Computed values

With r2SCAN+rVV10, we obtain for the reaction Ge-Se + HBr → Ge-Br + H-Se of one molecule with one Ge-Se bond in amorphous GeSe2 (at one 2.51 Å bond picked as typical, with the attacked Ge bonded to 3 Se and 1 Ge, and the leaving Se to 3 Ge at angles of 105° and 111° to the bond, in the product) (remark: a learned potential made the glass) a Ge(attacked)–Se(leaving) distance of 3.74 Å, an interatomic distance from the attacked Ge center to the Br of the reacting molecule of 2.41 Å, a distance between the Br of the molecule and the transferred H of 2.30 Å and a distance between the leaving Se and the transferred H of 1.49 Å.